DFT results

We ran r²SCAN on AlN, layered hexagonal, buckling suppressed by constraint, cation-site dopants Mg (25%) and Ta (12.5%) (in-plane lattice fixed to that of wurtzite (0001) at +1% biaxial strain, one Al30Mg12Ta6N48 special quasirandom structure) (remark: not checked against measurements) and found that its energy relative to the wurtzite film is 171.4 meV per formula unit.